Calculated properties

We ran HSE06//r2SCAN+rVV10 on the reaction H(surface) + HI(g) → I(surface) + H2(g) on Si(111):H (one H per top Si atom) after 7.8 nm⁻² of the H is displaced by I (simulation cell with a 1.15 nm² cross-section parallel to the surface) (remark: r2SCAN+rVV10 missed its lab check on metals) and found that its mean energy change of the reaction on going from zero to this coverage is -0.37 eV and its average reaction energy from 5.2 per nm² to this coverage is 0.00 eV.
When the reaction H2O(g) → O(surface) + H2(g) on clean Al(111) surface after uptake of 10.9 O atoms/nm² (simulation cell with a 0.83 nm² cross-section parallel to the surface) is calculated with r2SCAN+rVV10 (remark: this method missed its lab check), the mean energy change of the reaction on going from zero to this coverage is -2.50 eV.
When the reaction HCl(g) → HCl(surface, split or whole) on hydroxylated m-HfO$_{2}$(001) (7.6 bridging OH/nm²) after adsorption of 1.9 HCl/nm² (simulation cell with a 1.05 nm² cross-section parallel to the surface) is calculated with RPBE//r2SCAN+rVV10 (remark: not checked against measurements), the mean energy change of the reaction on going from zero to this coverage is -0.78 eV and the average reaction energy from 0.9 per nm² to this coverage is -0.77 eV.
When the reaction 1/2 Cl2(g) → Cl(surface) on clean Cu(111) surface after uptake of 6.1 Cl atoms/nm² (simulation cell with a 0.66 nm² cross-section parallel to the surface) is calculated with RPBE//r2SCAN+rVV10 (remark: r2SCAN+rVV10 missed its lab check), the mean energy change of the reaction on going from zero to this coverage is -1.49 eV and the average reaction energy from 4.6 per nm² to this coverage is -1.50 eV.